Simulation summary

Compound  System  Functional  Remark  Result
bare Cu(111) surface  reaction [C2H3O2]* + MoCl5 → Cl* + [C2H3O2]MoCl4* at a full inhibitor layer of acetic acid (bound by AcOH → C2H3O2* + ½ H2; 6.7 per nm²), surface cell area 1.48 nm²  rev-vdW-DF2//r²SCAN+rVV10  not checked against measurements; a higher saddle may lie on the way; an unconfirmed saddle; the adsorbed precursor is ionized, so this holds only at about one per cell  transition-state energy relative to the adsorbed state 1.25 eV
an O vacancy in amorphous In-Ga-Zn oxide (In:Ga:Zn = 1:1:2)  Fermi level at the conduction band minimum, against ½O2  DD-PBE0  a learned potential made the glass; not checked against measurements; some of its traps are shallow in r2SCAN, and may ionise in a larger cell  std. dev. of formation energy over sites, q = 0 0.42 eV